DFT results

zinc-blende GaAs (F-43m, #216), pair made of substitutional Si on the As site and a vacancy on the As sublattice (Si(As)–V(As)), charge 0, C1 symmetry by RPBE at r2SCAN's lattice → mean bond length d_Si–Ga from the defect Si to its 4 nearest Ga atoms (64-atom host supercell, 1×1×1 k-mesh) 2.376 Å